| Compound | Space group | Theory | Result |
|---|---|---|---|
| B2 TaRu | - | DFT (r2SCAN) | Ta 5d partial density of states at the Fermi level per eV per Ta atom 1.04; Ru 4d partial density of states at the Fermi level per eV per Ru atom 0.78 |
| ScHf2Rh2 | #63 | DFT (r2SCAN) | Sc 3d partial density of states at the Fermi level per eV per Sc atom 0.50; Hf 5d partial density of states at the Fermi level per eV per Hf atom 0.66; Rh 4d partial density of states at the Fermi level per eV per Rh atom 0.40 |